Computed values

amorphous oxide of In and Zn in the atomic ratio 2:1, O atom (neighbours In at 2.08 Å (which has 5 O), In at 2.15 Å (6 O), In at 2.19 Å (6 O), In at 2.23 Å (6 O)), defect-free, melt-quenched sample 4, broadened by 1 eV, energy scale aligned to the experimental peak of ZnO
functional: r²SCAN with a full core hole
remark: not checked against measurements; a learned potential made the glass
O K-edge σ_abs at peak 1 of 2: 1.13 Mb
maximum cross-section σ_max of O K-edge absorption peak 2 of 2: 0.74 Mb

amorphous indium gallium zinc oxide with an atomic ratio of In:Ga:Zn = 5:1:6, O atom (neighbours Zn at 1.96 Å (which has 4 O), Zn at 2.02 Å (4 O), Zn at 2.08 Å (3 O), In at 2.26 Å (6 O); 2.35 Å from the defect) at an O vacancy (charge 0; the missing O was bonded to 4 Zn; nearest metals Zn at 1.6 Å, Zn at 1.6 Å, Zn at 1.7 Å, Zn at 2.1 Å and Ga at 3.5 Å), 1 eV smearing, energy calibration from the experimental ZnO peak position
functional: LAK with a full core hole on r²SCAN geometries
remark: not checked against measurements; a learned potential made the glass
O K-edge σ_abs at peak 1 of 3: 1.37 Mb
maximum cross-section σ_max of O K-edge absorption peak 2 of 3: 0.57 Mb
O K-edge absorption cross section at the 3rd of 3 peaks: 0.45 Mb